{"formula": "sulfur dibromide", "sg": "P21", "xc": "r2SCAN+D4", "total magnetic moment per atom [μ_B/atom]": 0.0}
{"formula": "ScInS3 (scandium indium sulfide)", "sg": "C2/m", "xc": "r2SCAN meta-GGA", "total magnetic moment per atom [μ_B/atom]": 0.0}
{"formula": "Ag2GeS3", "sg": "Cc", "xc": "HSE06 hybrid DFT", "total magnetic moment per atom [μ_B/atom]": 0.0}
{"formula": "Nb2SnC MAX phase", "sg": "P63/mmc", "xc": "r2SCAN+rVV10", "total magnetic moment per atom [μ_B/atom]": 0.0}
{"formula": "K3Na3Lu8O15 (potassium sodium lutetium oxide)", "sg": "P3m1", "xc": "r2SCANh", "total magnetic moment per atom [μ_B/atom]": 0.0}
{"formula": "Ca2TaVO6 (calcium tantalum vanadium oxide)", "sg": "P21/m", "xc": "r2SCAN+U", "total magnetic moment per atom [μ_B/atom]": 0.0}
{"formula": "BeCo2F4O", "sg": "I41/amd", "xc": "r2SCAN+U", "total magnetic moment per atom [μ_B/atom]": 0.0}
{"formula": "ThCr2Si2-type Ir2LuSi2", "xc": "r2SCAN meta-GGA", "total magnetic moment per atom [μ_B/atom]": 0.0}
{"formula": "Rh2CoGe (rhodium cobalt germanide)", "sg": "I4/mmm", "xc": "GGA-PBEsol", "total magnetic moment per atom [μ_B/atom]": 0.5}
{"formula": "Ti4WC5 (titanium tungsten carbide)", "sg": "R-3m", "xc": "r2SCAN meta-GGA", "total magnetic moment per atom [μ_B/atom]": 0.0}
{"formula": "BrCa2F4Rb", "sg": "P4mm", "xc": "r2SCAN+rVV10", "total magnetic moment per atom [μ_B/atom]": 0.0}
{"formula": "strontium nitride chloride", "sg": "R-3m", "xc": "r2SCAN+rVV10", "total magnetic moment per atom [μ_B/atom]": 0.0}
{"formula": "RbAg3S2 (rubidium silver sulfide)", "sg": "C2/m", "xc": "GGA-PBE", "total magnetic moment per atom [μ_B/atom]": 0.0}
{"formula": "cesium dihydrogen arsenate", "sg": "Fdd2", "xc": "r2SCAN+rVV10", "total magnetic moment per atom [μ_B/atom]": 0.0}
{"formula": "Li4Ba7Co4O17 (lithium barium cobalt oxide)", "sg": "P-43m", "xc": "r2SCAN+U", "total magnetic moment per atom [μ_B/atom]": 0.0}
{"formula": "La-Eu-Mg compound LaEuMg", "sg": "Fmmm", "xc": "GGA-PBE", "total magnetic moment per atom [μ_B/atom]": 0.0}
{"formula": "Zr-Co-Sn compound ZrCoSn", "sg": "P-62m", "xc": "GGA-PBE", "total magnetic moment per atom [μ_B/atom]": 0.0}
{"formula": "Br4NaNbO", "sg": "C2", "xc": "rev-vdW-DF2", "total magnetic moment per atom [μ_B/atom]": 0.0}
{"formula": "BC4HfNb4", "sg": "R-3m", "xc": "r2SCAN meta-GGA", "total magnetic moment per atom [μ_B/atom]": 0.0}
{"formula": "K3Nb3O13Si2", "sg": "P31c", "xc": "r2SCAN+rVV10", "total magnetic moment per atom [μ_B/atom]": 0.0}
{"formula": "BrF5RbRu", "sg": "P21/m", "xc": "r2SCAN meta-GGA", "total magnetic moment per atom [μ_B/atom]": 0.0}
{"formula": "LiNbO3-type FeInO3", "sg": "R3c", "xc": "r2SCAN meta-GGA", "total magnetic moment per atom [μ_B/atom]": 0.0}
{"formula": "Dy-Ru-Ga compound Dy2RuGa6", "sg": "Fm-3m", "xc": "rev-vdW-DF2", "remark": "4f moments left out", "total magnetic moment per atom [μ_B/atom]": 0.0}
{"formula": "ZrTaOs2Si2 (zirconium tantalum osmium silicide)", "sg": "Pmn21", "xc": "GGA-PBE", "total magnetic moment per atom [μ_B/atom]": 0.0}
{"formula": "Cl2MgO2Sr2", "sg": "I4/mmm", "xc": "HSE06 hybrid DFT", "total magnetic moment per atom [μ_B/atom]": 0.0}
{"formula": "Ru-Al compound Ru2Al3", "sg": "P-3m1", "xc": "r2SCAN meta-GGA", "total magnetic moment per atom [μ_B/atom]": 0.0}
{"formula": "Na2CuP (sodium copper phosphide)", "sg": "Cmcm", "xc": "HSEsol", "total magnetic moment per atom [μ_B/atom]": 0.0}
{"formula": "K3CeF6 (potassium cerium fluoride)", "sg": "Fm-3m", "xc": "r2SCAN+U", "remark": "the magnetic order is undecided", "total magnetic moment per atom [μ_B/atom]": 0.1}
{"formula": "La2Co3Si (lanthanum cobalt silicide)", "sg": "R-3m", "xc": "r2SCAN meta-GGA", "total magnetic moment per atom [μ_B/atom]": 0.0}
{"formula": "Y3Fe2AlSi2 (yttrium iron aluminum silicide)", "sg": "Cmcm", "xc": "r2SCAN meta-GGA", "total magnetic moment per atom [μ_B/atom]": 0.0}
{"formula": "scandium(III) sulfide", "sg": "Immm", "xc": "r2SCAN+rVV10", "total magnetic moment per atom [μ_B/atom]": 0.0}
{"formula": "Cu3Mo4O12 (copper molybdenum oxide)", "sg": "Im-3", "xc": "GGA-PBEsol", "total magnetic moment per atom [μ_B/atom]": 0.0}